With DFT (r2SCAN), we obtain for ScTi₂Cu₆ (R3̄m) an electrons per atom (filled shells, Sc 3d) of 2.1, a band centre from the Fermi level (filled shells, Sc 3d) of -2.12 eV, an electrons per atom (filled shells, Ti 3d) of 3.0, a band centre from the Fermi level (filled shells, Ti 3d) of -1.64 eV, an electrons per atom (filled shells, Cu 3d) of 9.7 and a band centre from the Fermi level (filled shells, Cu 3d) of -3.21 eV.
With r2SCAN+rVV10, we obtain for In₂Sn₂S₃ (C2/c) a field gradient Vzz (In) of -10.4 ×10²¹ V/m², a field gradient's asymmetry (In) of 0.54, a quadrupole coupling size (In) of 194 MHz, a highest NQR line (In) of 31.5 MHz, a field gradient Vzz (Sn) of 13.3 ×10²¹ V/m² and a field gradient's asymmetry (Sn) of 0.90.
Calculations on LiBaSb (P6₃/mmc) with r2SCAN + SOC yield a r2SCAN gap with the coupling of 0.88 eV.
With DFT (r2SCAN), we obtain for Tm₈CoIn₃ (P6₃mc) an electrons per atom (filled shells, In 5p) of 2.6 and a band centre from the Fermi level (filled shells, In 5p) of -1.89 eV.
With DFT (r2SCAN), we obtain for V2RuSi (Ama2) a shear modulus of 136 GPa, a Young's modulus of 345 GPa, a Poisson ratio of 0.27, a density of 7.53 g/cm³, a hydrostatic bulk modulus of 246 GPa and a universal anisotropy index of 0.07.
Calculations on Ag₂Au₇ (P6̄2m) with DFT (r2SCAN) yield a bulk modulus of 138 GPa.
With DFT (r2SCAN), we obtain for La₄Pd₂Au₅ (P2/m) a nearest neighbours (Pd–Pd) of 2.67 Å, a nearest neighbours (Pd–Au) of 2.73 Å, a nearest neighbours (Au–Au) of 2.87 Å and a nearest neighbours (La–Pd) of 3.02 Å.
Calculations on DyErAg₂Te₄ (Cmm2) with r2SCAN+rVV10 yield a nearest neighbours (Ag–Te) of 2.87 Å, a nearest neighbours (Er–Te) of 2.99 Å and a nearest neighbours (Dy–Te) of 3.02 Å.